compound & symmetry & theory & remark & result \\
\hline
tetragonal BaCa$_{3}$Mg$_{2}$ & P4/mmm & r²SCAN & metallic, and in good metals electrons carry most of the heat & bulk/shear modulus ratio 1.54; longitudinal acoustic velocity 3.96 km/s; transverse acoustic velocity 2.34 km/s; mean sound velocity v$_{m}$ 2.59 km/s; characteristic Debye temperature Θ 228 K; amorphous limit of the lattice thermal conductivity 0.42 W/mK \\
monoclinic Li$_{2}$CrUSe$_{4}$ & P2/m & r²SCAN & - & average Bader volume of Li 4.0 Å³; average Bader volume of Cr 12.3 Å³; average Bader volume of U 20.5 Å³; average Bader volume of Se 32.9 Å³ \\